First-principles data

Compound & Space group & Functional & Result \\
\hline
monoclinic C5H6N4O3 & P2_1/c & r2SCAN+rVV10 & ⟨q_Bader⟩(C) 1.09 e; ⟨q_Bader⟩(H) 0.31 e; ⟨q_Bader⟩(O) -1.01 e; ⟨q_Bader⟩(N) -1.07 e \\
Pd4Au & Immm & r²SCAN & ⟨q_Bader⟩(Pd) 0.03 e; ⟨q_Bader⟩(Au) -0.12 e \\
C12H21N2NaS & P-1 & r2SCAN+rVV10 & ⟨q_Bader⟩(Na) 0.87 e; ⟨q_Bader⟩(C) 0.12 e; ⟨q_Bader⟩(N) -1.10 e; ⟨q_Bader⟩(H) 0.02 e; ⟨q_Bader⟩(S) -0.55 e \\
MgZn2Ga2 & I4/mmm & r²SCAN & ⟨q_Bader⟩(Mg) 1.57 e; ⟨q_Bader⟩(Zn) -0.63 e; ⟨q_Bader⟩(Ga) -0.16 e \\
monoclinic calcium tellurate & P2/c & r²SCAN & ⟨q_Bader⟩(Ca) 1.65 e; ⟨q_Bader⟩(Te) 3.39 e; ⟨q_Bader⟩(O) -1.26 e \\
tetragonal intermetallic Ti5Fe4Ir & P4/mmm & r²SCAN & ⟨q_Bader⟩(Ti) 1.28 e; ⟨q_Bader⟩(Fe) -1.20 e; ⟨q_Bader⟩(Ir) -1.63 e \\
orthorhombic intermetallic LaRh5Sn2 & Immm & r²SCAN & ⟨q_Bader⟩(La) 1.58 e; ⟨q_Bader⟩(Rh) -0.54 e; ⟨q_Bader⟩(Sn) 0.55 e \\
tetragonal intermetallic NiPd3Pt12 & P4/mmm & r²SCAN & ⟨q_Bader⟩(Ni) 0.58 e; ⟨q_Bader⟩(Pd) 0.19 e; ⟨q_Bader⟩(Pt) -0.10 e \\
triclinic CaLa4Cu6S10 (calcium lanthanum copper sulfide) & P-1 & r²SCAN & ⟨q_Bader⟩(Ca) 1.47 e; ⟨q_Bader⟩(La) 1.89 e; ⟨q_Bader⟩(Cu) 0.46 e; ⟨q_Bader⟩(S) -1.18 e \\
Mn2TaAl & P4/mmm & r²SCAN & ⟨q_Bader⟩(Mn) -0.50 e; ⟨q_Bader⟩(Ta) 0.42 e; ⟨q_Bader⟩(Al) 0.59 e \\
cubic Gd3Cu3Sb4 (gadolinium copper antimonide) & I-43d & r²SCAN & ⟨q_Bader⟩(Gd) 1.59 e; ⟨q_Bader⟩(Cu) -0.44 e; ⟨q_Bader⟩(Sb) -0.86 e \\
orthorhombic TaCoB3 (tantalum cobalt boride) & Cmcm & r²SCAN & ⟨q_Bader⟩(Ta) 1.60 e; ⟨q_Bader⟩(Co) 0.24 e; ⟨q_Bader⟩(B) -0.61 e \\
monoclinic NiInZrTe3 (nickel indium zirconium telluride) & P2_1/m & r2SCAN+rVV10 & ⟨q_Bader⟩(Ni) -0.05 e; ⟨q_Bader⟩(In) 0.62 e; ⟨q_Bader⟩(Zr) 1.68 e; ⟨q_Bader⟩(Te) -0.75 e \\
GdYO2S & P3m1 & r²SCAN & ⟨q_Bader⟩(Gd) 2.07 e; ⟨q_Bader⟩(Y) 2.17 e; ⟨q_Bader⟩(O) -1.41 e; ⟨q_Bader⟩(S) -1.41 e \\
LuAg3Cl6 & R-3 & r2SCAN+rVV10 & ⟨q_Bader⟩(Ag) 0.63 e; ⟨q_Bader⟩(Lu) 2.13 e; ⟨q_Bader⟩(Cl) -0.67 e \\
trigonal intermetallic Sc2Pd3In & P-3m1 & r²SCAN & ⟨q_Bader⟩(Sc) 1.63 e; ⟨q_Bader⟩(Pd) -1.18 e; ⟨q_Bader⟩(In) 0.29 e \\
alpha-copper nitrate & - & r²SCAN & ⟨q_Bader⟩(Cu) 1.28 e; ⟨q_Bader⟩(N) 0.90 e; ⟨q_Bader⟩(O) -0.51 e \\
triclinic H4LiO14P4V & P-1 & r2SCAN+U+rVV10 & ⟨q_Bader⟩(Li) 0.94 e; ⟨q_Bader⟩(V) 2.07 e; ⟨q_Bader⟩(H) 0.67 e; ⟨q_Bader⟩(P) 3.89 e; ⟨q_Bader⟩(O) -1.52 e \\
hexagonal intermetallic Pd2CuZn3Al3 & P-62m & r²SCAN & ⟨q_Bader⟩(Pd) -1.76 e; ⟨q_Bader⟩(Cu) -0.85 e; ⟨q_Bader⟩(Zn) 0.02 e; ⟨q_Bader⟩(Al) 1.44 e \\
monoclinic C18H12N2S2 & C2 & r2SCAN+rVV10 & ⟨q_Bader⟩(C) 0.01 e; ⟨q_Bader⟩(H) 0.07 e; ⟨q_Bader⟩(N) -1.34 e; ⟨q_Bader⟩(S) 0.79 e \\
monoclinic intermetallic Sr6NiIr & C2/m & r2SCAN+rVV10 & ⟨q_Bader⟩(Sr) 0.87 e; ⟨q_Bader⟩(Ni) -2.31 e; ⟨q_Bader⟩(Ir) -2.90 e \\
monoclinic NiCr2Se4 (nickel chromium selenide) & C2/m & r²SCAN & ⟨q_Bader⟩(Ni) 0.70 e; ⟨q_Bader⟩(Cr) 1.24 e; ⟨q_Bader⟩(Se) -0.80 e \\
ZrRh3Si2 & C2/m & r²SCAN & ⟨q_Bader⟩(Zr) 1.80 e; ⟨q_Bader⟩(Rh) -1.04 e; ⟨q_Bader⟩(Si) 0.66 e \\
orthorhombic CsRhF5 (cesium rhodium fluoride) & Imma & r²SCAN & ⟨q_Bader⟩(Cs) 0.96 e; ⟨q_Bader⟩(Rh) 2.04 e; ⟨q_Bader⟩(F) -0.60 e \\